First-principles data

Crystal	Method	Remark	Transition-state C–H bond length for the bond being broken [Å]	Transition-state imaginary-mode wavenumber with immobile slab atoms, sign dropped [cm-1]	net Bader charge of the adsorbate at the transition state [e]	ZPE(TS) − ZPE(reactant state) [eV]
decomposition of surface-bound Ir(CH2CHCH2)(CO)3 to surface-bound Ir(CH2CHCH)(CO)3 and hydrogen adatom on Ir(100)	rev-vdW-DF2	it probably has a faster way to split	1.45	666	-0.46	-0.20